[rev-vdW-DF2//r²SCAN+rVV10] β-ZrF4(100) with one added ZrF4 unit, reaction Zr* + 4 F* + 3 HBr(g) → ZrFBr3(g) + 3 HF(g) at the added Zr atom (originally bonded to 6 F), 1.54 nm² cell (remark: r2SCAN+rVV10 missed its lab check on which materials etch): overall reaction energy per atom removed = 2.00 eV
[rev-vdW-DF2//r²SCAN+rVV10] CdF2(111), reaction Cd* + 2 F* + Hacac(g) → Cd vacancy + CdF(acac)(g) + HF(g) at a top Cd atom (originally bonded to 7 F), 1.50 nm² cell (remark: r2SCAN+rVV10 missed its lab check on which materials etch): overall reaction energy per atom removed = 3.55 eV
[ωB97M-V//r²SCAN+rVV10] MnCl2(10-14) slab, reaction Mn* + 2 Cl* + Hacnac(g) → Mn vacancy + MnCl(acnac)(g) + HCl(g) (acnac = 4-iminopent-2-en-2-olate) at a top Mn atom (originally bonded to 5 Cl), 1.58 nm² cell (remark: r2SCAN+rVV10 missed its lab check on which materials etch): overall reaction energy per atom removed = 2.98 eV
[HSE06-D3(BJ)//r²SCAN+rVV10] ScF3(s) (Pm-3m), etch reaction ScF3(s) + 3 CH3COOH(g) → Sc(CH3COO)3(g) + 3 HF(g) (remark: only r2SCAN+rVV10 has a lab check's verdict): overall reaction energy per atom removed = 3.12 eV
[r²SCAN+rVV10] CuO(s) (P21/c), etch reaction CuO(s) + 2 HCl(g) + NH3(g) → CuCl2(NH3)(g) + H2O(g) (remark: r2SCAN+rVV10 distorts this crystal's cell): overall reaction energy per atom removed = -0.69 eV
[r²SCAN+rVV10] bulk CaF2 (Fm-3m), etch reaction CaF2(s) + CH3OH(g) → CaF(OCH3)(g) + HF(g): overall reaction energy per atom removed = 5.28 eV
[RPBE//r²SCAN+rVV10] NiF2(110) slab, reaction Ni* + 2 F* + 2 Ga(NMe2)3(g) → Ni vacancy + Ni(NMe2)2(g) + 2 GaF(NMe2)2(g) at a top Ni atom (originally bonded to 5 F), 1.20 nm² cell (remark: r2SCAN+rVV10 missed its lab check on which materials etch; its electronic state is in doubt): overall reaction energy per atom removed = 1.16 eV
[HSE06-D3(BJ)//r²SCAN+rVV10] InF3(01-12), reaction In* + 3 F* + 3 Hacnac(g) → In vacancy + In(acnac)3(g) + 3 HF(g) (acnac = 4-iminopent-2-en-2-olate) at a top In atom (originally bonded to 6 F), 1.17 nm² cell (remark: r2SCAN+rVV10 missed its lab check on which materials etch): overall reaction energy per atom removed = 3.66 eV
[HSE06-D3(BJ)//r²SCAN+rVV10] amorphous GaF3 (a-GaF3), reaction Ga* + 3 F* + 2 NH3(g) → Ga vacancy + GaF3(NH3)2(g) at a top Ga atom (originally bonded to 5 F), 1.39 nm² cell (remark: not checked against measurements; one site of one small amorphous model): overall reaction energy per atom removed = 0.21 eV
[HSE06-D3(BJ)//r²SCAN+rVV10] fluorinated monoclinic ZrO2(-111) surface at a F coverage of 18.0 nm⁻², reaction Zr* + 4 F* + 3 CH3SH(g) → Zr vacancy + ZrF(SCH3)3(g) + 3 HF(g) at a top Zr atom (originally bonded to 6 F; already out on the surface, 6.4 Å from its lattice site), in a rebuilt form of the surface, 1.33 nm² cell (remark: r2SCAN+rVV10 missed its lab check on which materials etch; the surface has many rebuilt forms, and lower ones may exist; the surface is metastable, as it has a lower form): overall reaction energy per atom removed = 4.93 eV
[r²SCAN+rVV10] fluorinated anatase TiO2(101), with 10.3 F per nm², reaction Ti* + 4 F* + 4 H2(g) → Ti vacancy + TiH4(g) + 4 HF(g) at a top Ti atom (originally bonded to 4 O and 2 F), 1.16 nm² cell (remark: this method missed its lab check on which materials etch): overall reaction energy per atom removed = 12.95 eV
[r²SCAN+rVV10] CaO(s) (Fm-3m), etch reaction CaO(s) + 2 HCOOH(g) → Ca(HCOO)2(g) + H2O(g): overall reaction energy per atom removed = 0.59 eV
[r²SCAN+rVV10] ZrF4(s) (C2/c), etch reaction ZrF4(s) + iPrOH(g) → ZrF3(OiPr)(g) + HF(g): overall reaction energy per atom removed = 2.95 eV
[HSE06-D3(BJ)//r²SCAN+rVV10] SnF4(001) slab, reaction Sn* + 4 F* + 4 SiH4(g) → Sn vacancy + SnH4(g) + 4 SiH3F(g) at a top Sn atom (originally bonded to 6 F), 1.65 nm² cell (remark: r2SCAN+rVV10 missed its lab check on which materials etch): overall reaction energy per atom removed = 0.85 eV
[RPBE//r²SCAN+rVV10] CuCl(s) (F-43m), etch reaction CuCl(s) + 2 NMe3(g) → CuCl(NMe3)2(g) (remark: only r2SCAN+rVV10 has a lab check's verdict): overall reaction energy per atom removed = 0.00 eV
[ωB97M-V//r²SCAN+rVV10] BaF2(111) slab, reaction Ba* + 2 F* + HCOOH(g) → Ba vacancy + BaF(HCOO)(g) + HF(g) at a top Ba atom (originally bonded to 7 F), 1.48 nm² cell (remark: r2SCAN+rVV10 missed its lab check on which materials etch): overall reaction energy per atom removed = 5.89 eV
[r²SCAN+rVV10] CoF2(110) slab, reaction Co* + 2 F* + Hacac(g) → Co vacancy + CoF(acac)(g) + HF(g) at a top Co atom (originally bonded to 5 F), 1.25 nm² cell (remark: this method missed its lab check on which materials etch): overall reaction energy per atom removed = 3.61 eV
[rev-vdW-DF2//r²SCAN+rVV10] LaF3(s) (P-3c1), etch reaction LaF3(s) + 2 CF3COOH(g) → LaF(CF3COO)2(g) + 2 HF(g) (remark: only r2SCAN+rVV10 has a lab check's verdict): overall reaction energy per atom removed = 3.65 eV
[r²SCAN+rVV10] LiF(s) (Fm-3m), etch reaction LiF(s) + CH3SH(g) → Li(SCH3)(g) + HF(g): overall reaction energy per atom removed = 3.81 eV
[rev-vdW-DF2//r²SCAN+rVV10] clean Cu2O(111) surface, reaction Cu* + HCl(g) + CO(g) → Cu vacancy holding 1 H + CuCl(CO)(g) at a top Cu atom (originally bonded to 1 O), 1.24 nm² cell (remark: not checked against measurements; its electronic state is in doubt): overall reaction energy per atom removed = -0.76 eV
[ωB97M-V//r²SCAN+rVV10] fluorinated rutile SnO2(110) slab with 9.3 surface F per nm², reaction Sn* + 4 F* + NH3(g) → Sn vacancy + SnF3(NH2)(g) + HF(g) at a top Sn atom (originally bonded to 5 O and 1 F), 1.29 nm² cell (remark: r2SCAN+rVV10 missed its lab check on which materials etch; sensitive to the slab's thickness): overall reaction energy per atom removed = 6.25 eV
[r²SCAN+rVV10] α-AlF3(01-12) with one added AlF3 unit, reaction Al* + 3 F* + 3 CF3COOH(g) → Al(CF3COO)3(g) + 3 HF(g) at the added Al atom (originally bonded to 5 F), 1.92 nm² cell (remark: this method missed its lab check on which materials etch): overall reaction energy per atom removed = 3.44 eV
[ωB97M-V//r²SCAN+rVV10] fluorinated bixbyite Y2O3(111), F areal density 3.1 × 10¹⁴ cm⁻², reaction Y* + 3 F* + SiH4(g) → Y vacancy + YHF2(g) + SiH3F(g) at a top Y atom (originally bonded to 3 O and 3 F), 1.94 nm² cell (remark: r2SCAN+rVV10 missed its lab check on which materials etch): overall reaction energy per atom removed = 10.20 eV
[r²SCAN+rVV10] AgCl(s) (Fm-3m), etch reaction AgCl(s) + C2H6(g) → Ag(C2H5)(g) + HCl(g): overall reaction energy per atom removed = 4.02 eV